First-principles data

CsVMo2O8 [P-3m1, No. 164]
functional: HSE06
magnetization M: 0.2 μB/atom

VSnPtS6 [Cm, No. 8]
functional: PBEsol
magnetization M: 0.1 μB/atom